Simulation summary

## β-Si3N4(0001) with surface densities of 6.0 nm⁻² for NH2 and 6.0 nm⁻² for NH, band of the Si-C stretch of CH3 bonded to Si (the lower in wavenumber of 2 such; one mode per cell) at the reacting site after the step N-H* + SiMe2(NMe2)2 → N-SiMe(NMe2)2* + CH4, 1.5 nm² surface cell
PBEsol results
remark: such values missed their lab check in r2SCAN+rVV10; the product may have lower forms
harmonic vibrational frequency: 700 cm^-1

## α-cristobalite SiO2(101) surface with 4.9 single silanol groups per nm², band of the antisymmetric In-C stretch of CH3 bonded to In (one mode per cell) at the reacting site after the step Hf-O-H* + InMe3 → Hf-O-InMe2* + CH4 (earlier: HfCl4 binds at O-H and loses Cl as HCl, then H2O replaces the grafted group's Cl with OH, releasing HCl (three times)), 1.6 nm² surface cell
PBEsol results
remark: such values missed their lab check in r2SCAN+rVV10; noisy force constants; the product may have lower forms
harmonic vibrational frequency: 534 cm^-1

## Si(110) covered with hydrogen except at the reacting site, band of the bend of SiH bonded to Ge and two Si (4 modes per cell) at the reacting site after the step Si2H6(g) → Si2H5* + H* (at two bonded surface atoms (bare Si and bare Ge)), 1.3 nm² surface cell
rev-vdW-DF2 results
remark: the product may have lower forms
intensity-weighted average harmonic wavenumber: 606 cm^-1

## hydroxylated monoclinic HfO2(-111), with 2.3 terminal OH and 2.3 bridging OH per nm², band of the bend of OH bonded to Hf and Ru (mixed with the antisymmetric Ru-C stretch of CH bonded to two C and Ru; the lower in wavenumber of 2 such; one mode per cell) at the reacting site after the step O-H* + Ru(EtCp)(dmpd) → O-Ru(EtCp)* + Hdmpd (dmpd = 2,4-dimethylpentadienyl), 1.3 nm² cell
PBEsol results
remark: such values missed their lab check in r2SCAN+rVV10; the product may have lower forms
harmonic vibrational frequency: 384 cm^-1

## amorphous InGaZnO4 with 6.9 OH per nm², band of the skeletal bend at Ga bonded to five O (mixed with the bend of OH bonded to Ga and In; Ga-O stretch of O bonded to two Ga and Zn; one mode per cell) at the reacting site after the step O-GaMe2* + H2O → O-GaMe(OH)* + CH4 (earlier: GaMe3 binds at O-H and loses Me as CH4), 1.2 nm² cell
PBEsol results
remark: such values missed their lab check in r2SCAN+rVV10; one small patch, and a learned potential made the glass; the product may have lower forms
harmonic vibrational frequency: 751 cm^-1